With optB86b-vdW, we obtain for a (1 0 1)-oriented Pd3ScCa2 surface (space group #123) (d_slab = 9.6 Å) an electronic density of states near the Fermi level (within about 0.2 eV) of 0.606 states/eV per atom.
Calculations on a (0 0 1)-oriented Ti2Hf2N3 surface (space group #12) (d_slab = 15.2 Å) with OFR2 yield an electronic density of states near the Fermi level (within about 0.2 eV) of 0.542 states/eV per atom.